At the DFT-PBEsol level, La2YLuO6 (P3m1) (-0.75% biaxial strain in the (0001) plane) shows a mean atomic volume of 14 Å3/atom.
According to DFT (LDA), ordered Si0.5Ge0.5 (R-3m, rhombohedral) (+1.5% strain along [0001], no Poisson relaxation) (remark: doubtful: the gap is so narrow that the bands may be inverted) has a m_e* of 0.18 m_e.
According to DFT-PBE, MgCdPCl (Pmm2) has a calculated band gap of 1.5 eV.
According to GLLB-SC, TaO2F (tantalum dioxyfluoride) (P42/mmc, tetragonal) (biaxially strained by -2.4% in the (100) plane, cell otherwise fixed) has a calculated band gap of 4.6 eV. When unstrained TaO2F (Pm-3m) is measured, the optical gap is 4.1 eV (powder, diffuse reflectance).